Computed values

compound; space group; theory; calculated minimum direct band gap [eV]
Mo2HfO8; C2/m; HSE06; 4.52